First-principles data

With PBE0-D3(BJ)/SMD//B3LYP-D4, we obtain for the aqueous cleavage of the Si-C bond of Si(CH3)3-CH3 (a cluster model of a low-k organosilicate) by OH⁻ (3 further explicit waters, etchant at 1 mol/L, direct path with no adduct) (remark: this method missed its lab check; the change with temperature is unreliable; B3LYP-D4 and ωB97M-V disagree, so the saddle may be misplaced) a log10(k_Eyring/s⁻¹) per bond at 80 °C with 1 mol/L etchant of -15.8. Calculations on the reaction Si-O + HF → Si-F + H-O of one molecule with one Si-O bond in borosilicate glass with four B to 15 Si (modelled as Si30B8O72) (at one 1.63 Å bond picked for a low product, with the attacked Si bonded to 4 O, and the leaving O to 1 B and 1 Si at an angle of 137° to the bond, with the molecule beside it, before it reacts) with r2SCAN+rVV10 (remark: the glass is a bond-switching model) yield a net Bader charge of the silicon atom under attack of 3.26 e, a partial charge (Bader) on the leaving O of -1.61 e, a Bader effective charge of the F atom originating from the molecule of -0.80 e and a partial charge (Bader) on the transferred H of 0.76 e. With rev-vdW-DF2, we obtain for the reaction MoOCl4* → MoCl4* + O* on Si-terminated hexagonal MoSi2(10-11) (remark: this method missed its lab check; it probably has a faster way to split; only an estimate, as no saddle converged; further bonds break past the saddle) a forward activation barrier from the adsorbed reactant of 0.63 eV and a saddle-point energy with respect to the gaseous reactant of -2.63 eV. With DD-PBE0 on HSE06 geometries, we obtain for a complex of a fluorine dopant on an oxygen site and a vacant indium site in bixbyite diindium trioxide (space group Ia-3, #206) (charge -1, spin 1/2, on the In site with 6 O at a mean 2.19 Å, about C1 symmetry, nucleus: O with 4 In at 2.17 to 2.26 Å, 2.66 Å from the atom with the most spin) (remark: this charge is never the stable one) a ¹⁷O isotropic hyperfine coupling constant of -11.4 MHz, a uniaxial hyperfine constant b of the oxygen-17 nucleus (A∥ = a + 2b) of -11.4 MHz, a ¹⁷O NQCC of -0.98 MHz and a spin density integrated over the atom's Voronoi cell of 0.062 electrons. Calculations on a free-standing (010) slab, 0.67 nm thick, of orthorhombic nickel monosilicide (NiSi) (space group Pnma, #62) (4 atomic layers, with 3.5 H atoms/nm² adsorbed in an ordered layer on the top face) with PBEsol on rescaled r2SCAN geometries (remark: this method missed its lab check on elements' work functions) yield an electron work function W, mean of the top and bottom sides of 4.81 eV. With PBEsol, we obtain for polar orthorhombic (Pca21) ZrO2 with Sr on 6.25% of the cation sites and compensating vacancies on 3.12% of the O sites ((001) film at 0% biaxial strain, one quasi-random Zr30Sr2O62 cell, single domain, axis 1 the long one and 3 along the polarization as counted from fluorite) (remark: not checked against measurements) a stress-form piezoelectric constant (e33) of -1.45 C/m², a stress-form piezoelectric constant (e31) of -1.11 C/m², a stress-form piezoelectric constant (e32) of -1.95 C/m², a stress-form piezoelectric constant (e15) of -0.29 C/m² and a stress-form piezoelectric constant (e24) of 0.61 C/m². Calculations on zinc- and zirconium-codoped wurtzite GaN, with 16.7% and 16.7% of cation sites occupied, respectively ((0001) film at -2% biaxial strain, one quasi-random Ga32Zn8Zr8N48 cell) with r2SCAN+rVV10 (remark: not checked against measurements) yield a k_t^2 of 3.9 %. With a collision-limit estimate on ωB97M-V//PBE0-D3(BJ), we obtain for the gas-phase reaction Zr(NMe2)3(OPh) → Zr(NMe2)3 + OPh (remark: not checked against measurements) a maximum possible log10 k∞ at 200 °C, k∞ in s⁻¹ of -28.5, a maximum possible log10 k∞ at 300 °C, k∞ in s⁻¹ of -20.2 and a maximum possible log10 k∞ at 400 °C, k∞ in s⁻¹ of -14.4. Calculations on the reaction Ru(acac)2(CO)2* + O* → Ru(acac)2(CO)* + CO2* on Ru(0001) (acac: acetylacetonate) with harmonic transition-state theory on RPBE//rev-vdW-DF2 (remark: only an estimate, as no saddle converged) yield a base-10 logarithm of the per-site forward rate constant in s⁻¹ at 200 °C and unit coverages of -1.7, a base-10 logarithm of the per-site forward rate constant in s⁻¹ at 300 °C and unit coverages of 0.9, a base-10 logarithm of the per-site forward rate constant in s⁻¹ at 400 °C and unit coverages of 2.6 and a log10 of the reverse rate constant in s⁻¹ at 300 °C, per site at unit coverages of 7.2. With LC-ωPBE-D3(BJ)/SMD//B3LYP-D4 with no outer waters and a literature proton hydration energy, we obtain for [Co(OH)2(H2O)4](aq) ⇌ [Co(OH)3(H2O)]⁻(aq) + 2 H2O + H⁺(aq) (remark: the same calculation in ωB97M-V/SMD missed its lab check; the method's mean absolute error on like measurements is 4.1 log units) an ionisation constant pKa at 25 °C of 7.7. Calculations on the reaction O-[C3H9Si]* + MoCl5 → O-MoCl4* + [C3H9Si]Cl at a full inhibitor layer of (dimethylamino)trimethylsilane (bound by SiMe3(NMe2) + H* → SiC3H9* + C2H7N; 2.0 per nm²) on β-Si3N4(0001) with 6.0 OH and 6.0 NH per nm² (1.50 nm² cell, gas at 10 Pa) with transition-state theory on HSE06-D3(BJ)//r2SCAN+rVV10 (remark: not checked against measurements; from a constrained structure, not a true saddle; its electronic state is in doubt; the slab has a lower form; with estimated vibrations) yield a log10 of the rate constant from the adsorbed state in s⁻¹ at 400 °C of -7.0. With PBEsol (partly with r2SCAN force constants) + T-matrix and Boltzmann transport, we obtain for Y on C's site in 4H-SiC (space group P63mc) (4H polytype, quasi-cubic (k) C site, charge +3, Y relaxed off the site, like an interstitial beside a vacancy, no free-carrier scattering, 1e20 defects/cm³, averaged over directions) (remark: the same calculation in r2SCAN missed its lab check on dopants that give free carriers; the defect's scattering is probably a little low; from a small supercell, whose images affect the defect strongly; sensitive to a small gap between the defect's levels) a phonon thermal conductivity at room temperature with defect-induced force-constant changes but no mass difference of 151 W/(m K). Calculations on the recoil ejection of F from the surface of α-cristobalite SiO2(101) with 4.9 × 10¹⁴ F atoms/cm² (kick 25° from the outward normal at a random open azimuth to the F atom, which has 1 F-Si bond to the surface and is outermost, 1.63 nm² cell at 0 K, one trajectory after a recoil of 8.116 eV) with r2SCAN molecular dynamics yield a normal kinetic energy of the F atom at 7.41 fs of 4.44 eV, a normal kinetic energy of the F atom at 15.56 fs of 2.50 eV, a normal kinetic energy of the F atom at 26.57 fs of 1.34 eV, a normal kinetic energy of the F atom at 43.82 fs of 0.79 eV and a normal kinetic energy of the F atom at 61.56 fs of 0.58 eV. Calculations on a vacant oxygen site in β-gallium sesquioxide (space group C2/m, #12) (on the O site with 3 Ga neighbours at a mean 1.91 Å, net spin 0 μB at charge +2 and 1 μB at charge +1, in a metastable form at charge +2) with HISS (remark: one charge is never the lowest (negative U); one vibration describes it poorly; from an extrapolated curve; such barriers missed their lab check, and real ones can be far lower) yield a classical electron trapping barrier from configuration-coordinate potential energy curves, defect charge +2 before capture of 0.06 eV and a Marcus barrier height for electron trapping at the defect with charge +2 of 0.03 eV. With r2SCAN-D4/SMD//B3LYP-D4, we obtain for the aqueous cleavage of the Si-O bond of SiF3-OSi(OH)2F (a cluster model of SiO2) by HF with H3O⁺ (3 further explicit waters, etchant at 1 mol/L, its parts already together, associative path) (remark: this method missed its lab check) an activation free energy at 25 °C (largest rise from the reactants or any earlier minimum) of 42.5 kJ mol⁻¹ and a base-10 logarithm of the per-bond Eyring rate in s⁻¹ at 25 °C and a pre-associated etchant concentration of 1 mol L⁻¹ of 5.3. With r2SCAN molecular dynamics, we obtain for one impact of a neutral 25 eV H atom on bare monoclinic HfO2(-111) slab (incident along the normal, on a line that passes 0.80 Å from O 1.2 Å below the top and 1.59 Å from Hf 1.2 Å below the top, slab at 0 K, depths below the host's highest atom, negative above it) (remark: the slab is thin for this impact; one trajectory, not a mean) a projectile depth in the 0.1 fs snapshot of -2.16 Å, a projectile depth in the 1 fs snapshot of -1.53 Å, a projectile depth in the 1.9 fs snapshot of -0.90 Å, a projectile depth in the 2.9 fs snapshot of -0.27 Å, a projectile depth in the 3.8 fs snapshot of 0.36 Å and a projectile depth in the 4.7 fs snapshot of 0.99 Å. With r2SCAN+rVV10//rev-vdW-DF2, we obtain for the dissociation of adsorbed CH3C(O)O into adsorbed CH2C(O)O and H on Mo(321) (remark: the same calculation in rev-vdW-DF2 missed its lab check) a forward activation barrier from the adsorbed reactant of 0.82 eV. Calculations on the gas-phase reaction HF + SiCl(OSiH3)3 → HCl + SiF(OSiH3)3 (second reactant: a molecular model of a chloride; surface modeled: silica) with CCSD(T)//ωB97X-D3(BJ) (remark: not checked against measurements) yield a Δ_rH(298 K) of -54.6 kJ mol⁻¹. With HSE06-D3(BJ)//r2SCAN+rVV10 with a CCSD(T) cluster correction, we obtain for the reaction Si-H* + InMe3 → Si-InMe2* + CH4 (ligand exchange on a hydrogen-ended surface) on Si(111) with all top-layer Si atoms singly H-terminated (1.15 nm² cell) (remark: not checked against measurements) a reaction barrier with respect to the adsorbed initial state of 1.38 eV, an energy of the transition state with respect to the infinitely separated reactants of 0.86 eV, an activation barrier for the reverse reaction, starting from the adsorbed products of 2.32 eV and an overall ΔE‡ including the desorption step (greatest rise from any state to any that follows it) of 1.38 eV. Calculations on an O vacancy with added 2 H near the interface of amorphous Al2O3 on amorphous InGaZnO4 (0.4 Å into the amorphous Al2O3 from interface 2) with HISS (remark: one site in one model; includes a wider rearrangement of the stack; an unsure charge correction; a lower structure may be missing; the passivant doesn't stay bonded at the defect; not checked against measurements) yield a total energy gain from adding 2 free H atoms, with the Fermi level at the top of the valence band of amorphous InGaZnO4 of 11.92 eV and an energy required to remove 2 H as free atoms, with E_F at the mid-gap of amorphous InGaZnO4 of 8.37 eV. Calculations on Al on Zn's site next to a vacancy of In in InGaZnO4 (space group P2/m) (Ga and Zn ordered in rows, charge -1, spin 1/2, on the In site with 6 O at a mean 2.19 Å, about Cs symmetry, nucleus: In with 6 O at 2.11 to 2.29 Å, 3.97 Å from the atom with the most spin, mean of 2 alike) with HSE06 yield a C_Q(¹¹⁵In) of -135 MHz, a nuclear quadrupole coupling asymmetry η of 0.37 and a spin density integrated over the atom's Voronoi cell of 0.000 electrons. Calculations on the surface step with line direction [1-11] on the (110) plane of cubic wolfram (W) (space group Im-3m, #229) (unreconstructed, one layer high, from the vicinal (6 5 -1) surface with terraces 14.2 Å wide, mean over the W atoms with 10 neighbours within 3.28 Å) with PBEsol yield an outward displacement from the bulk position normal to the vicinal surface of -0.08 Å, a mean signed deviation of bond lengths from their bulk values of -1.2 % and a mean energy of the filled d states (E_F set to zero) of -2.44 eV. Calculations on Br2 adsorbed on bare RuAl(110) (coverage 1.00 per nm², reacted: split into 2 × Br (on Ru), 1 Br-Br bond opened) with r2SCAN+rVV10 (remark: this method missed its lab check) yield a reaction energy for chemisorption from the gas, with reaction at the surface (negative = exothermic) of -4.90 eV. With optB88-vdW//rev-vdW-DF2, we obtain for adsorbed SiH3 on the Si-terminated (111) surface of C54-phase TiSi2 at a N(CH3)2 precoverage of 3.7 nm⁻² (1.36 nm² cell) (remark: the same calculation in rev-vdW-DF2 missed its lab check on clean surfaces) a formation energy relative to SiH4(g) and H2(g) of -0.12 eV and a weakening of adsorption relative to the clean surface (positive if weaker) of 0.23 eV. With CCSD(T)//PBE0-D3(BJ), we obtain for the gas-phase reaction SiF3I → SiF3 + I a bond dissociation enthalpy at 298 K of 328.5 kJ mol⁻¹. Calculations on the gas-phase reaction AsEtCl2 → AsCl2 + Et with CCSD(T)//PBE0-D3(BJ) yield a bond dissociation enthalpy at 298 K of 257.8 kJ mol⁻¹. Calculations on zinc blende GaN with Er on 8.33% of the cation sites (stress-free, one quasi-random Ga44Er4N48 cell) with HSE06 on r2SCAN+rVV10 geometries (remark: not checked against measurements; 4f levels left out) yield a valence band offset relative to the wurtzite phase (anion-aligned) of -0.02 eV and a ΔCBM vs. wurtzite, anion alignment of -0.15 eV. With LAK, we obtain for Cl on O's site in a stack of amorphous HfO2 and amorphous SiO2 between TiN(001) electrodes with 1.7 more O per nm² (2.4 Å from the electrode's outer plane at interface 1 (with the amorphous HfO2), at a site bonded to 2 Hf + 1 Ti, 8.6×10¹³ per cm²) (remark: one site in one model; includes a wider rearrangement of the stack; not checked against measurements) an E_f(E_F,electrode) relative to molecular Cl2 and molecular O2 of 4.88 eV. With r2SCAN+rVV10, we obtain for the etch step *TiCl2 + *Cl → TiCl3(g) (the Ti is an adatom, and takes Cl from the terrace) on (0001) surface of titanium carrying 0.8 Cl per nm² on the terrace (1.19 nm² cell) (remark: not checked against measurements; other bonds change too; r2SCAN+rVV10's magnetism here may be an artefact) a forward activation energy of 0.28 eV and a reverse activation barrier relative to the adsorbed products of 0.17 eV. With B3LYP-D4/C-PCM, we obtain for the intermediate in the aqueous cleavage of the Si-O bond of SiH(OSiH3)2-OSiH3 (a cluster model of hydrogen silsesquioxane) by water (helped by H3PO4) (3 further explicit waters, etchant at 1 mol/L, associative path; at this point: adduct) a distance between the central Si and the leaving O of 1.671 Å. With PBEsol ΔSCF on r2SCAN+rVV10 geometries, we obtain for a surface Ir atom (bonded to 9 Ir, and to C of the adsorbate; 0.2 Å above the adsorbate-free surface's top heavy atom) beside reacted HCHO (split into CHO (on Ir) and H (on Ir)) on bare Ir(111) surface (coverage 0.98 per nm²) (remark: other products may be lower) an Ir 4f7/2 binding energy (referenced to the Fermi level, calibrated to one measured line) of 60.66 eV and an Ir 4f7/2 binding energy shift relative to the substrate peak of -0.15 eV. With HSE06 on r2SCAN geometries, we obtain for a Ga atom (bonded to 4 O at 1.83 to 1.89 Å) in amorphous 1:4:1 indium-gallium-zinc oxide (defect-free, quenched sample 1) (remark: such values missed their lab check; a learned potential made the glass) a C_Q(⁷¹Ga) of -21.2 MHz.